Calculated properties

Q: What does SevenNet-l3i5 (machine-learned potential) give for Pd6Ni2AgSn3 (space group C2/m, No. 12)?
A: The bulk modulus B is 143 GPa.